DFT results

Zr5Si4 [R-3m] | MACE-MPA-0 (machine-learned potential) | volume 20.1 Å3/atom
Mo2Ni3Au3 [Pmmn], on the lattice of Mo2Pd3Au3 | r²SCAN | average nearest-neighbour interatomic distance 2.640 angstrom | mean distance d_avg of the 12 nearest atoms from the Ni site 2.724 angstrom
C5H4P2O3Se2 [#2], at 2 GPa | rVV10 | me* 2.13 m0
Ag2In2SnSb [R3m] | r²SCAN | E_form 0.03 eV/atom
In2Al5Sb6As [R3m] | GGA-PBEsol | E_form -0.10 eV/atom
AlBiGa2N4 [#39] | r2SCAN-L | directional harmonic mean hole mass ⟨1/mh*⟩⁻¹ 1.407 m0
C6H8N8S8 [C2/m], at 3 GPa | rVV10 | calculated electronic band gap 0.00 eV
Cs2LiCrBr6 [P-3m1], spins 120° spiral | GGA-PBEsol | net magnetization 0.00 μ_B/atom
BeCuGaS3 [Cc] | HSE | calculated electronic band gap 2.98 eV
MgSbTe2Br [C2/m], on the lattice of MgSbTe2I | GGA-PBEsol | Hill shear modulus 11.79 GPa | Hill-averaged Young's modulus 29.07 GPa | polycrystalline Poisson's ratio ν (Hill average) 0.233 | polycrystalline longitudinal sound velocity 2.590 km/s | vt (polycrystal) 1.528 km/s
Zr2Ag2Mg3Sn [Fmmm], on the lattice of Zr2Ag2In3Sn | r²SCAN | density of states within about 0.2 eV of the Fermi energy 0.611 states/eV per atom
CrF6Pt [#2], spins alternating (010) planes | SOGGA | calculated electronic band gap 0.49 eV
AlLaO [#129] | r²SCAN | lattice parameter a 3.993 angstrom | c lattice constant 8.489 angstrom | ρ_calc 4.462 g/cc | average nearest-neighbour interatomic distance 2.553 angstrom | minimum first-shell coordination distance d_min of Al 2.959 angstrom | maximum first-shell Al–neighbour separation r_max 2.959 angstrom
AuCu2GeTe4 [#39] | LDA (remark: doubtful: it includes the strain energy of another functional's geometry) | energy relative to the ordered I-42m structure 6.037 meV per atom
LaO6Ru2Sc [#12] | r²SCAN | density of states within about 0.2 eV of the Fermi energy 0.494 states/eV per atom
CdLi2O4Pb [#74], Imma order with 46% unlike pairs | GGA-PBEsol | E_form -1.38 eV/atom